Simulation summary

DFT-PBEsol gives dhcp Al (biaxial ε∥ = +1%, (0001) plane) (remark: without LO-TO splitting) a highest zone-center phonon of 331 cm⁻¹. DFT-r2SCAN gives an isolated sheet of MoWSe4 (+2% in-plane biaxial strain) (remark: without LO-TO splitting) a highest zone-center phonon of 334 cm⁻¹. SevenNet-l3i5 (machine-learned potential) predicts that Fe2Cd4Se3Te3 [Pm] (remark: without LO-TO splitting) has a highest zone-center phonon of 199 cm⁻¹. PET-MAD-S 1.6+D3(BJ) (machine-learned potential) gives NbTaSb2 [Imm2] (remark: without LO-TO splitting) a highest zone-center phonon of 245 cm⁻¹. DFT-PBEsol predicts that SnSiO4 [I41md] (remark: without LO-TO splitting) has a highest zone-center phonon of 854 cm⁻¹. PET-MAD-S 1.6 (machine-learned potential) gives Ta2TiCN2 [Amm2] (remark: without LO-TO splitting) a highest zone-center phonon of 760 cm⁻¹. MACE-MPA-0 (machine-learned potential) predicts that Al2GaBN4 [Cm] (remark: without LO-TO splitting) has a highest zone-center phonon of 880 cm⁻¹. DFT-PBEsol gives wurtzite CdSe (remark: without LO-TO splitting) a highest zone-center phonon of 185 cm⁻¹. DFT-PBE predicts that cubic perovskite SrCsF3 (with the lattice vectors of CsHgF3) (remark: without LO-TO splitting) has a highest zone-center phonon of 408 cm⁻¹. Measurements on GeO2 (P42/mnm) find a highest zone-centre phonon of 870 cm⁻¹ (rutile, single crystal, B2g, Raman). rigid-ion Morse (force field) predicts that rutile GeO2 [P42/mnm] (remark: without LO-TO splitting) has a highest zone-center phonon of 975 cm⁻¹. PET-OMat-S (machine-learned potential) gives TaV2ZrSi8 [C222] (remark: without LO-TO splitting) a highest zone-center phonon of 449 cm⁻¹. SevenNet-0 (machine-learned potential) gives TaPb2YO6 [P4/mmm] (remark: without LO-TO splitting) a highest zone-center phonon of 788 cm⁻¹. DFT-PBEsol gives AlYO3 [R32] (uniaxial [1-100] strain of -1.2%) (remark: without LO-TO splitting) a highest zone-center phonon of 698 cm⁻¹. Experiment gives C (Fd-3m) a highest zone-centre phonon of 1332 cm⁻¹ (diamond, single crystal, T2g, Raman). CHGNet 0.3.0 (machine-learned potential) gives diamond (C) (remark: without LO-TO splitting) a highest zone-center phonon of 985 cm⁻¹. DFT-PBEsol predicts that rock-salt ScSe [Fm-3m] (remark: without LO-TO splitting) has a highest zone-center phonon of 246 cm⁻¹. revPBE+D3(BJ) gives antiperovskite PbCa3O (remark: without LO-TO splitting) a highest zone-center phonon of 297 cm⁻¹. DFT-PBEsol predicts that LiInO2 [P41212] (remark: without LO-TO splitting) has a highest zone-center phonon of 622 cm⁻¹. DFT-PBE predicts that wurtzite AlP [P6_3mc] (biaxial ε∥ = +2%, (0001) plane) (remark: without LO-TO splitting) has a highest zone-center phonon of 416 cm⁻¹. DFT-PBEsol gives an isolated sheet of PtSSe (-0.8% in-plane biaxial strain) (remark: without LO-TO splitting) a highest zone-center phonon of 322 cm⁻¹. DFT-PBE predicts that AlCuNi [F-43m] (remark: without LO-TO splitting) has a highest zone-center phonon of 287 cm⁻¹. PBE+D4 gives HgAs2O6 [P-31m] (remark: without LO-TO splitting) a highest zone-center phonon of 691 cm⁻¹. DFT (LDA) gives TiS2 [P-3m1] (biaxial ε∥ = +1.2%, (0001) plane) (remark: without LO-TO splitting) a highest zone-center phonon of 383 cm⁻¹. DFT-PBE predicts that PbCdTe2 [I4/mcm] (remark: without LO-TO splitting) has a highest zone-center phonon of 150 cm⁻¹. DFT-PBEsol gives NbScPb2O6 [Amm2] (remark: without LO-TO splitting) a highest zone-center phonon of 730 cm⁻¹. DFT-PBE gives AlRuLa2O6 [I4/m] (remark: without LO-TO splitting) a highest zone-center phonon of 723 cm⁻¹. MACE-MPA-0 (machine-learned potential) predicts that Hf2LaKO6 [P4/mmm] (remark: without LO-TO splitting) has a highest zone-center phonon of 769 cm⁻¹. PET-MAD-S 1.6 (machine-learned potential) predicts that TiAs [Fm-3m] (remark: without LO-TO splitting) has a highest zone-center phonon of 267 cm⁻¹. DFT-PBEsol predicts that L12 Pd3Au [Pm-3m] (remark: without LO-TO splitting) has a highest zone-center phonon of 211 cm⁻¹. DFT-r2SCAN predicts that GaIn3N4 [P3m1] (remark: without LO-TO splitting) has a highest zone-center phonon of 670 cm⁻¹. PET-OMAD-S (machine-learned potential) gives TaNbN2 [Imm2] (remark: without LO-TO splitting) a highest zone-center phonon of 550 cm⁻¹. MACE-MPA-0 (machine-learned potential) gives PbCd4SeTe4 [R3m] (remark: without LO-TO splitting) a highest zone-center phonon of 157 cm⁻¹. PET-OMat-S (machine-learned potential) predicts that Sr2GaTaO6 [Fm-3m] (+2% biaxial strain in the (110) plane) (remark: without LO-TO splitting) has a highest zone-center phonon of 805 cm⁻¹.